Simulation summary

| formula | system | functional | remark | core-level N 1s binding energy (from the vacuum level of the adsorbate-free surface, calibrated to one measured line) [eV] |
|---|---|---|---|---|
| hydroxyl-terminated monoclinic HfO2 (-111) (terminal OH: 2.3 nm⁻², bridging OH: 2.3 nm⁻², H2O: 2.3 nm⁻²) | N atom (in C8H25N4Sn; bonded to H, 2 C and Sn) of reacted Sn(NMe2)4 (turned into C8H25N4Sn (with H from the slab, on Hf and O)), coverage 0.76 per nm² | r²SCAN ΔSCF on r²SCAN+rVV10 geometries | its lab check passed, but had no case like this; other products may be lower | 404.85 |